4H-silicon carbide (space group P63mc), carbon vacancy (V_C), 4H polytype, charge +1, spin 1/2, on the quasi-cubic site of C, about Cs symmetry, nucleus: C with 4 Si at 1.86 to 1.89 Å, 3.74 Å from the atom with the most spin, mean of 2 alike
functional: r²SCAN on HSE06 geometries
remark: in a test radical the isotropic part was over 25% off the all-electron value
¹³C Fermi contact term a: 15.8 MHz
¹³C anisotropic hyperfine parameter b (A∥ = a + 2b): 2.49 MHz